Calculated properties

r2SCAN meta-GGA run on BP4O7N3 [Cc] finished: energy of formation = -1.7 eV/atom